1. Zr3Ir2PdAl3 (P-62m), on the lattice of Zr3Co2PdAl3: TPSS electronic DOS in a window of about ±0.2 eV centered on the Fermi energy 0.402 states/eV per atom
2. Hg3Zn2SeTe4 (Immm, orthorhombic): r²SCAN electronic DOS in a window of about ±0.2 eV centered on the Fermi energy 0.427 states/eV per atom
3. IrHf2Si2 (P4/mbm, tetragonal): MS-B86bl electronic DOS in a window of about ±0.2 eV centered on the Fermi energy 0.401 states/eV per atom
4. Mo2Au (I4/mmm): r²SCAN electronic DOS in a window of about ±0.2 eV centered on the Fermi energy 0.691 states/eV per atom, mean Fermi velocity ⟨vF⟩ 5.504 10⁵ m/s
5. FeHf2N (R3m, rhombohedral): GGA-PBEsol electronic DOS in a window of about ±0.2 eV centered on the Fermi energy 0.522 states/eV per atom, mean Fermi velocity ⟨vF⟩ 2.987 10⁵ m/s, spin polarization near EF -7.40 %, largest single-site spin moment (m_max) 1.066 Bohr magnetons
6. InFe2Si (P4/mmm, tetragonal), on the lattice of Fe2AlSi: r2SCAN+SOC electronic DOS in a window of about ±0.2 eV centered on the Fermi energy 0.691 states/eV per atom, largest single-site spin moment (m_max) 0.193 Bohr magnetons, maximum absolute local orbital moment 0.007 Bohr magnetons
7. Mn4CoAl5 (P4/mmm), +1% biaxial strain in the (001) plane: SCAN electronic DOS in a window of about ±0.2 eV centered on the Fermi energy 0.452 states/eV per atom, spin polarization near EF -36.66 %, largest single-site spin moment (m_max) 2.801 Bohr magnetons
8. Zn2Au2LaIn (C2/m, monoclinic): r2SCAN+SOC electronic DOS in a window of about ±0.2 eV centered on the Fermi energy 0.486 states/eV per atom
9. Cu2LuMg (P4/mmm, tetragonal): r2SCAN+D4 electronic DOS in a window of about ±0.2 eV centered on the Fermi energy 0.459 states/eV per atom, mean Fermi velocity ⟨vF⟩ 6.707 10⁵ m/s, total-energy difference E − E_Fm-3m 40.99 meV/atom
10. AlNi (P2_13, cubic): GGA-PBEsol electronic DOS in a window of about ±0.2 eV centered on the Fermi energy 0.351 states/eV per atom, single-crystal elastic constant C11 302.1 GPa, single-crystal elastic constant C12 99.26 GPa, single-crystal elastic constant C44 77.86 GPa
11. NbZrRuN2 (R3m, rhombohedral), -3% uniaxial strain along [0001], other dimensions held: r²SCAN electronic DOS in a window of about ±0.2 eV centered on the Fermi energy 0.570 states/eV per atom, strain energy 15.89 meV/atom, longitudinal stress in uniaxial tension (+) or compression (−) -13.63 GPa
12. AlRhIrMg (F-43m, cubic): optB88-vdW electronic DOS in a window of about ±0.2 eV centered on the Fermi energy 0.270 states/eV per atom, mean Fermi velocity ⟨vF⟩ 9.272 10⁵ m/s
13. RuNiCu5Al (Pmm2), at 4 GPa: GGA-PBEsol electronic DOS in a window of about ±0.2 eV centered on the Fermi energy 0.743 states/eV per atom
14. PuSb (P6_3/mmc, hexagonal): GGA-PBEsol electronic DOS in a window of about ±0.2 eV centered on the Fermi energy 3.407 states/eV per atom, mean Fermi velocity ⟨vF⟩ 0.519 10⁵ m/s, spin polarization near EF 96.32 %, G_VRH 22.25 GPa, VRH-averaged elastic modulus E 59.18 GPa, largest single-site spin moment (m_max) 4.888 Bohr magnetons; vs experimental value: PuSb (NaCl type, Fm-3m): ordered moment = 0.75 μB (for Pu, ferromagnetic phase)
15. Cu3YP2 (P-3m1, trigonal): r2SCAN-L electronic DOS in a window of about ±0.2 eV centered on the Fermi energy 0.066 states/eV per atom
16. RuIr (P-3m1), -3% biaxial strain in the (0001) plane, other dimensions held: GGA-PBEsol (remark: doubtful: the average over energy may be far from the value at the Fermi level itself, and can even change the other way) electronic DOS in a window of about ±0.2 eV centered on the Fermi energy 0.827 states/eV per atom
17. CuFeHf2 (P4/mmm, tetragonal): HSE06 electronic DOS in a window of about ±0.2 eV centered on the Fermi energy 0.482 states/eV per atom, mean Fermi velocity ⟨vF⟩ 4.090 10⁵ m/s, G_VRH 81.03 GPa, VRH-averaged elastic modulus E 206.6 GPa, single-crystal elastic constant C11 269.2 GPa, single-crystal elastic constant C12 79.99 GPa
18. Ti2CoSi2 (C2/m, monoclinic): GGA-PBEsol electronic DOS in a window of about ±0.2 eV centered on the Fermi energy 0.759 states/eV per atom
19. AcFeO6Br (P312), on the lattice of AcFeO6I: GGA-PBEsol (remark: doubtful) electronic DOS in a window of about ±0.2 eV centered on the Fermi energy 0.477 states/eV per atom, spin polarization near EF -99.86 %, largest single-site spin moment (m_max) 1.625 Bohr magnetons
20. CoLu (R-3m, rhombohedral): SCAN electronic DOS in a window of about ±0.2 eV centered on the Fermi energy 0.907 states/eV per atom, mean Fermi velocity ⟨vF⟩ 3.916 10⁵ m/s, spin polarization near EF -37.62 %, largest single-site spin moment (m_max) 1.424 Bohr magnetons
21. RhLa3S2 (I4/mmm, tetragonal): AM05 (remark: doubtful) electronic DOS in a window of about ±0.2 eV centered on the Fermi energy 0.836 states/eV per atom
22. ZrSn2S4Te2 (P-3m1, trigonal): OFR2 electronic DOS in a window of about ±0.2 eV centered on the Fermi energy 0.274 states/eV per atom
23. TaCoIr (P63/mmc): r²SCAN electronic DOS in a window of about ±0.2 eV centered on the Fermi energy 0.681 states/eV per atom
24. ordered Ta0.5Nb0.5C (P-6m2, hexagonal), at 5 GPa: HSE06 electronic DOS in a window of about ±0.2 eV centered on the Fermi energy 0.282 states/eV per atom, mean Fermi velocity ⟨vF⟩ 6.815 10⁵ m/s
25. TaAl (P4/mmm): LDA electronic DOS in a window of about ±0.2 eV centered on the Fermi energy 0.395 states/eV per atom, mean Fermi velocity ⟨vF⟩ 5.654 10⁵ m/s
26. CrCu2GeSe4 (I-42m, tetragonal): r²SCAN electronic DOS in a window of about ±0.2 eV centered on the Fermi energy 0.255 states/eV per atom, spin polarization near EF 99.99 %, largest single-site spin moment (m_max) 3.810 Bohr magnetons
27. TaHf2TiSi4 (Pmmm, orthorhombic), +1.5% uniaxial strain along [100], other dimensions held: optB88-vdW electronic DOS in a window of about ±0.2 eV centered on the Fermi energy 0.520 states/eV per atom
28. AlMg4Se5 (I4/mmm, tetragonal): HSE06 electronic DOS in a window of about ±0.2 eV centered on the Fermi energy 0.061 states/eV per atom
29. PtCo4Fe (P6/mmm, hexagonal): mBEEF electronic DOS in a window of about ±0.2 eV centered on the Fermi energy 0.755 states/eV per atom, spin polarization near EF -67.13 %, largest single-site spin moment (m_max) 2.994 Bohr magnetons
30. SnZnAs2 (Cm, monoclinic): MS-B86bl electronic DOS in a window of about ±0.2 eV centered on the Fermi energy 0.049 states/eV per atom
31. GaAl2P2As (I4mm, tetragonal): GGA-PBEsol electronic DOS in a window of about ±0.2 eV centered on the Fermi energy 0.422 states/eV per atom
32. TiPdAu (I4mm): GGA-PBEsol electronic DOS in a window of about ±0.2 eV centered on the Fermi energy 0.511 states/eV per atom, mean Fermi velocity ⟨vF⟩ 3.662 10⁵ m/s